monoclinic Cd2K2SrTe4 (space group C2/m), -2.4% (010) biaxial strain, out-of-plane dimension fixed by r2SCAN -> energy difference ΔE with respect to the unstrained lattice 6.677 meV per atom, mean in-plane normal stress in the tension-positive convention -1.162 GPa
TaMnRh6 (space group P4/mmm) by SevenNet-l3i5 (machine-learned potential) -> ΔE_f -0.38 eV atom⁻¹